Computed values

Compound	Space group	System	Method	Result
Ta5NbSn2	P-4m2	spin-orbit: if heavy	Eliashberg theory (on r2SCAN's linear response, with PBEsol's spin-orbit correction)	coherence length ξ of the defect-free superconductor 8 nm; r2SCAN pairing gap variation over the Fermi surface, with spin-orbit correction if any 26 %; λ × mean-squared phonon energy from r2SCAN (SOC correction included, if any) 257 meV²
orthorhombic Ta$_{2}$Nb$_{4}$InSb	Pmmm, orthorhombic	spin-orbit: if heavy	Eliashberg theory (on r2SCAN's linear response, with PBEsol's spin-orbit correction)	coherence length ξ of the defect-free superconductor 7 nm; r2SCAN pairing gap variation over the Fermi surface, with spin-orbit correction if any 44 %; λ × mean-squared phonon energy from r2SCAN (SOC correction included, if any) 349 meV²
orthorhombic HfVMo	Imma, orthorhombic	spin-orbit: if heavy	Eliashberg theory (on r2SCAN's linear response, with PBEsol's spin-orbit correction)	coherence length ξ of the defect-free superconductor 180 nm; r2SCAN pairing gap variation over the Fermi surface, with spin-orbit correction if any 52 %; λ × mean-squared phonon energy from r2SCAN (SOC correction included, if any) 232 meV²
cubic Zr$_{6}$AuIn	F4$_{1}$32, cubic	spin-orbit: if heavy	Eliashberg theory (on r2SCAN's linear response, with PBEsol's spin-orbit correction)	coherence length ξ of the defect-free superconductor 927 nm; λ × mean-squared phonon energy from r2SCAN (SOC correction included, if any) 103 meV²